1. Al$_2$InGaSe$_6$ in R3, no. 146: DFT (LDA) formation energy -0.63 eV/atom
2. Ti2S3Te in P3m1: rev-vdW-DF2 formation energy -1.14 eV/atom
3. NbMoSe$_3$Te in P3m1, no. 156: PET-OMat-S (machine-learned potential) (remark: doubtful: it includes the strain energy of another functional's geometry) formation energy -0.61 eV/atom
4. TaHfSe$_4$ in P2/m, no. 10: PET-OMAD-S (machine-learned potential) (remark: doubtful: it includes the strain energy of another functional's geometry) formation energy -1.05 eV/atom
5. K$_2$TaBiO$_6$ in P4/mmm, no. 123: DFT (LDA) formation energy -2.22 eV/atom
6. YSc2InN4 in I-4m2: PET-OMAD-S (machine-learned potential) formation energy -1.41 eV/atom
7. HfSnO$_4$ in P$\bar{4}$m2, no. 115: DFT (LDA) formation energy -2.90 eV/atom
8. HfZr2Fe in P4/mmm: PET-OMat-S (machine-learned potential) formation energy -0.06 eV/atom
9. ordered PbSi$_{1.5}$Ge$_{2.5}$ in I$\bar{4}$m2, no. 119: PET-MAD-S 1.6 (machine-learned potential) formation energy 0.16 eV/atom
10. RuCo$_3$Si$_8$ in Cmmm, no. 65: PET-OMat-S (machine-learned potential) formation energy -0.39 eV/atom
11. W3ReS2Se6 in Pm, #6: DFT (LDA) (remark: doubtful: it includes the strain energy of another functional's geometry) formation energy -0.58 eV/atom
12. β-brass (CuZn) in Pm-3m: DFT-PBE formation energy -0.08 eV/atom [experiment: formation enthalpy -23.45 kJ/mol (β′, 298 K)]
13. ordered Sn$_{0.5}$Ge$_{0.5}$O$_2$ in I$\bar{4}$m2, no. 119: DFT-PBE formation energy -1.52 eV/atom
14. LaPt5 in P6/mmm: MACE-MPA-0 (machine-learned potential) formation energy -0.77 eV/atom
15. Pb$_3$HfNb$_2$O$_9$ in Cmmm, no. 65: DFT (r2SCAN) formation energy -2.41 eV/atom
16. CsPbBr3 in Amm2: DFT (LDA) formation energy -1.53 eV/atom
17. InVO$_2$Se$_2$ in P$\bar{6}$m2, no. 187: PBE+D3(BJ) formation energy -0.87 eV/atom
18. TiVO4 in Imm2: WC (remark: doubtful: it includes the strain energy of another functional's geometry) formation energy -2.69 eV/atom
19. ZrWSi in P-62m: DFT-PBE (remark: doubtful: it includes the strain energy of another functional's geometry) formation energy -0.53 eV/atom
20. CaSrSn2Se6 in Imm2: PET-MAD-S 1.6 (machine-learned potential) formation energy -1.01 eV/atom
21. La2HgSnO6 in R-3, #148: SevenNet-l3i5 (machine-learned potential) formation energy -2.21 eV/atom
22. Cu2HgTiS4 in I-42m: DFT (LDA) (remark: doubtful: it includes the strain energy of another functional's geometry) formation energy -0.70 eV/atom
23. KLaRu$_2$Se$_6$ in P4/mmm, no. 123: MACE-MPA-0 (machine-learned potential) formation energy -0.69 eV/atom
24. Ta$_2$Nb$_2$ZrWN$_6$ in P$\bar{6}$, no. 174: DFT-PBE formation energy -1.10 eV/atom
25. GaAl6Sb7 in I-4m2: DFT-PBEsol formation energy -0.11 eV/atom
26. PbSnAs2 in R3m: DFT (LDA) formation energy 0.12 eV/atom
27. ordered Hf$_{0.6}$Ti$_{0.4}$Te$_2$ in P$\bar{3}$m1, no. 164: DFT-PBE (remark: doubtful: it includes the strain energy of another functional's geometry) formation energy -0.78 eV/atom
28. HgCdSe2 in P3m1: DFT-PBE formation energy -0.43 eV/atom
29. orthorhombic NbPO$_5$ in Pnma, no. 62: DFT (LDA) (remark: doubtful: it includes the strain energy of another functional's geometry) formation energy -2.82 eV/atom
30. CdHgBr4 in P-4m2: r²SCAN+D3(BJ) (remark: doubtful: it includes the strain energy of another functional's geometry) formation energy -0.95 eV/atom
31. MgZnTe$_2$O$_8$ in P2, no. 3: DFT-PBE formation energy -1.35 eV/atom
32. Pb2TiSnO6 in I4mm: DFT (LDA) (remark: doubtful: it includes the strain energy of another functional's geometry) formation energy -2.15 eV/atom